Task: estimate the LAK on r2SCAN geometries result for an O atom (bonded to 1 Ga and 2 Zn; 3.00 Å from the defect) at interstitial H (charge -1; as H on metal; nearest metals Ga at 1.6 Å, In at 2.3 Å, Zn at 2.7 Å, Ga at 3.0 Å and Ga at 3.0 Å) in low-density a-InGaZnO₄ model with ρ = 4.75 g·cm⁻³ (remark: such values missed their lab check; a learned potential made the glass; usually not the lowest form at this charge; includes a lasting rearrangement of the glass).
Answer: NQCC C_Q for ¹⁷O 4.32 MHz